DFT results

## ordered BaSe<sub>0.8</sub>Te<sub>0.2</sub> (I4/m), constrained to the Sr<sub>5</sub>Se<sub>4</sub>Te lattice
PET-OMat-S (machine-learned potential) results
bulk elastic modulus: 66 GPa

## CoAu<sub>3</sub> (Pm-3m)
PET-OMat-S (machine-learned potential) results
remark: not the ground state
bulk elastic modulus: 133 GPa

## Sc<sub>3</sub>CrN<sub>4</sub> (P2/c)
PET-OMat-S (machine-learned potential) results
remark: not the ground state
bulk elastic modulus: 211 GPa

## MoIrCo (P2<sub>1</sub>/m)
GGA-PBEsol results
bulk elastic modulus: 319 GPa

## CoRuAgCu (Pmm2)
GGA-PBEsol results
bulk elastic modulus: 196 GPa

## C<sub>14</sub>H<sub>8</sub>Se<sub>2</sub> (P2<sub>1</sub>/c), constrained to the C<sub>14</sub>H<sub>8</sub>S<sub>2</sub> lattice
PET-OMAD-S+D3(BJ) (machine-learned potential) results
bulk elastic modulus: 19 GPa

## Cd2SeTe (Pmn21)
r²SCAN results
bulk elastic modulus: 46 GPa

## Ni
MACE-MPA-0 (machine-learned potential) results
bulk elastic modulus: 216 GPa
experiment: bulk modulus 176 GPa (polycrystal, annealed, commercial purity)

## FePd<sub>6</sub>Cu (P4/mmm)
PET-OMat-S (machine-learned potential) results
bulk elastic modulus: 146 GPa

## Rb2RuF6 (P-3m1)
CHGNet 0.3.0 (machine-learned potential) results
bulk elastic modulus: 24 GPa

## MnRuCoGa (R3m)
SevenNet-l3i5 (machine-learned potential) results
bulk elastic modulus: 243 GPa

## MnNiGa<sub>4</sub> (P4/mmm)
PET-OMat-S (machine-learned potential) results
bulk elastic modulus: 99 GPa